Computed values

zircon-type HfSiO4, pair made of a titanium substitutional on hafnium and a phosphorus substitutional on silicon, charge -2, spin 1/2, about C1 symmetry, nucleus: Ti with 7 O at 2.05 to 2.55 Å, part of the defect and with the most spin | PBEsol on HSE06 geometries (remark: transition-metal guests' couplings missed their lab check; the orbital term is left out, and may be large) | axial ⁴⁷Ti hyperfine coupling b (A∥ = a + 2b): 16.9 MHz
c-BN, titanium substitutional on boron, charge 0, spin 1/2, about D2d symmetry, nucleus: Ti with 4 N at 1.85 Å, part of the defect and with the most spin | DD-PBE0 on HSE06 geometries (remark: transition-metal guests' couplings missed their lab check; the orbital term is left out, and may be large) | axial ⁴⁷Ti hyperfine coupling b (A∥ = a + 2b): 15.7 MHz